formula, space group, case, functional, remark, result
LiSr4Fe3O12, Im-3m, -, LDA, doubtful, spin polarisation near the Fermi level 16.72 %
MnFe2PtNi2, #99, "(110) surface plane, 5.6 Å thin film", N12, not the ground state; doubtful, spin polarisation near the Fermi level -48.29 %
Mn4Co3Ni, P4/mmm, "(110) surface, 8.0 Å film", PBEsol, doubtful, spin polarisation near the Fermi level 32.72 %
ZrVTe4, P2/m, -, LDA, -, spin polarisation near the Fermi level 63.96 %; largest spin moment on one atom 1.291 μB
CrIr, #123, "(110) surface plane, 16.8 Å thin film", TASK, "doubtful: the run may have ended in a false, metastable or unconverged electronic or spin state", spin polarisation near the Fermi level 44.97 %; largest spin moment on one atom 3.722 μB
Co2Pt2NiAl, #99, "(110) surface plane, 7.6 Å thin film", HSE06, doubtful, spin polarisation near the Fermi level -21.64 %
A15 Cr3Rh, Pm-3n, "Fe substituting for Cr, 1 in 24", r²SCAN, doubtful, spin polarisation near the Fermi level 4.26 %; net spin moment of the cell 4.931 μB; largest spin moment on one atom 2.780 μB
LaIrCoO6, #149, "neutral H interstitial (H_i), 27-site supercell", r²SCAN, -, spin polarisation near the Fermi level -35.58 %; net spin moment of the cell 7.987 μB; largest spin moment on one atom 1.118 μB
MnCu2Al Heusler alloy, -, "(110) surface plane, 8.3 Å thin film", HSE06, doubtful, spin polarisation near the Fermi level -15.69 %
Co2ZnAl3, #123, "(110) surface plane, 6.1 Å thin film", HSE06, doubtful, spin polarisation near the Fermi level -16.93 %
FeNiZn2, P4/mmm, "(110) surface, 3.7 Å film", PBEsol, doubtful, spin polarisation near the Fermi level -26.76 %
MnAu5In, P4/mmm, "neutral In vacancy, 28-atom cell", r²SCAN, doubtful, spin polarisation near the Fermi level -10.10 %
Co3Si, #194, "Cr-for-Co substitution (Cr_Co), substituted fraction x = 1/18", r²SCAN, -, spin polarisation near the Fermi level -54.22 %; net spin moment of the cell 24.4 μB; largest spin moment on one atom 2.149 μB
CaCr2B6, #71, "Fe-for-Cr substitution (Fe_Cr), substituted fraction x = 1/6", MS1, doubtful, spin polarisation near the Fermi level 1.76 %; net spin moment of the cell 2.543 μB; largest spin moment on one atom 1.209 μB
VTe5, Cmcm, "sheet, 1 layer", PBEsol, doubtful, spin polarisation near the Fermi level 54.80 %
Ti3VC2, #194, "W-for-vanadium substitution (W_V), substituted fraction x = 1/8", r²SCAN, doubtful, spin polarisation near the Fermi level 10.24 %; net spin moment of the cell 9.693 μB; largest spin moment on one atom 2.692 μB